crystal	symmetry	method	density of states within about 0.4 eV of the Fermi level [states/eV per atom]
Mg2Ir2Si	No. 12	hybrid DFT (HSE06)	0.293